* Y6AuS5 (C2/m): r2SCAN imaginary part of the interband dielectric function at 0.5 eV 33, imaginary part of the interband dielectric function at 0.75 eV 34, imaginary part of the interband dielectric function at 1 eV 34, imaginary part of the interband dielectric function at 1.25 eV 30, imaginary part of the interband dielectric function at 1.5 eV 23, imaginary part of the interband dielectric function at 2 eV 11
* In₇Sn₃Bi₂ (P2/m, #10): r2SCAN imaginary part of the interband dielectric function at 0.5 eV 170, imaginary part of the interband dielectric function at 0.75 eV 98, imaginary part of the interband dielectric function at 1 eV 72, imaginary part of the interband dielectric function at 1.25 eV 50, imaginary part of the interband dielectric function at 1.5 eV 34, imaginary part of the interband dielectric function at 2 eV 21